Formula  System  Theory  Remark  Result
a-InGaZnO4 (low density, 5.24 g/cc)  O atom (neighbours Zn at 1.87 Å (which has 4 O), In at 2.00 Å (4 O), In at 2.16 Å (6 O)), defect-free, melt-quenched sample 7, broadened by 1 eV, energy scale aligned to the experimental peak of ZnO  r2SCAN with a full core hole  such values missed their lab check; a learned potential made the glass  onset of the O K-edge absorption (where the cross-section reaches 0.25 Mb) 530.80 eV; centroid of the O K-edge absorption (over 528 to 548 eV) 538.52 eV; peak energy of the O K-edge absorption (1st of 4 peaks) 531.7 eV; peak energy of the O K-edge absorption (2nd of 4 peaks) 534.9 eV; peak energy of the O K-edge absorption (3rd of 4 peaks) 538.4 eV; peak energy of the O K-edge absorption (4th of 4 peaks) 545.5 eV
amorphous indium gallium zinc oxide with an atomic ratio of In:Ga:Zn = 1:3:6  Zn atom (with a share of the trapped electrons; neighbours O at 2.01, 2.04 and 2.08 Å; nearest metal Zn at 2.66 Å; 1.73 Å from the defect) at an O vacancy (charge 0; the missing O was bonded to 1 Ga and 3 Zn; nearest metals Zn at 1.7 Å, Zn at 1.7 Å, Zn at 1.9 Å, Ga at 2.1 Å and Ga at 3.3 Å)  r²SCAN  not checked against measurements; a learned potential made the glass; with the core hole its sign may differ  initial-state Zn 1s binding-energy shift (relative to its element's mean in the defect-free film) 0.70 eV; initial-state Zn 1s binding-energy shift (relative to the same atom without the defect) 0.82 eV